First-principles data

Within PET-OMAD-S (machine-learned potential), ZnRh$_2$Ba in R$\bar{3}$m, #166 is found to have a modulus of rigidity (Hill average) of 29.58 GPa, an aggregate Young's modulus Y (VRH) of 78.02 GPa, a single-crystal elastic constant C11 of 181.6 GPa, a single-crystal elastic constant C12 of 76.62 GPa, a single-crystal elastic constant C13 of 15.25 GPa and a single-crystal elastic constant C33 of 110.7 GPa.
Pb$_3$CaF$_8$ in Pm$\bar{3}$m, #221 was studied in PET-MAD-S 1.6 (machine-learned potential), where its modulus of rigidity (Hill average) equals 28.43 GPa, its aggregate Young's modulus Y (VRH) equals 75.76 GPa, its highest zone-center phonon frequency of the computed cell equals 335.1 cm⁻¹, its excess enthalpy over a mechanical mixture of Fm$\bar{3}$m CaF$_2$ and Fm$\bar{3}$m PbF$_2$ equals 14.66 meV/atom, its isotropic Poisson ratio (VRH) equals 0.332 and its polycrystalline longitudinal sound velocity equals 4.061 km s⁻¹.
Within MACE-MPA-0 (machine-learned potential), Zn$_4$BeS$_3$Se$_2$ in R3m, #160 is found to have a modulus of rigidity (Hill average) of 29.84 GPa, an aggregate Young's modulus Y (VRH) of 77.73 GPa, a single-crystal elastic constant C11 of 104.7 GPa, a single-crystal elastic constant C12 of 50.53 GPa, a single-crystal elastic constant C13 of 36.38 GPa and a single-crystal elastic constant C33 of 135.5 GPa.
InMg$_3$Ba$_2$ in R$\bar{3}$m, #166 was studied in SevenNet-0 (machine-learned potential), where its modulus of rigidity (Hill average) equals 11.26 GPa, its aggregate Young's modulus Y (VRH) equals 29.14 GPa, its single-crystal elastic constant C11 equals 40.63 GPa, its single-crystal elastic constant C12 equals 17.20 GPa, its single-crystal elastic constant C13 equals 15.78 GPa and its single-crystal elastic constant C33 equals 34.00 GPa.